Computed values

amorphous form of Ga2O3, O atom (neighbours Ga at 1.79 Å (which has 4 O), Ga at 1.79 Å (4 O)), defect-free, melt-quenched sample 2, broadened by 1 eV, energy scale aligned to the experimental peak of ZnO by r²SCAN with a full core hole (remark: not checked against measurements; a learned potential made the glass) => peak absorption cross section at the oxygen K edge (1st peak out of 3) 1.26 Mb, σ_abs at O K-edge peak 2 of 3 0.60 Mb, photoabsorption cross-section σ at the 3rd of 3 O K-edge peaks 0.45 Mb
amorphous InZnO_x (In/Zn = 1/3), In atom (bonded to 5 O; 3.95 Å from the defect) at interstitial H (charge -1; as H on metal; nearest metals Zn at 1.7 Å, Zn at 1.8 Å, In at 2.7 Å, Zn at 2.7 Å and Zn at 2.9 Å) by LAK on r²SCAN geometries (remark: such values missed their lab check, which had only other elements; a learned potential made the glass; usually not the lowest form at this charge) => ¹¹⁵In C_Q -174 MHz
1L CuInP2S6 (CuInP2S6 structure type), +2% in-plane biaxial strain, relaxation started from the polar phase, upward polarization by DFT-LDA (remark: the same calculation in r2SCAN+rVV10 missed its lab check) => height of the mobile cation above the layer's middle 1.356 Å
wurtzite GaN (P63mc), interstitial Au by r²SCAN with HSE06 band edges (remark: a lower state may be missing) => maximum stable charge state 1 e, lower end of the stable charge-state range 0.00 e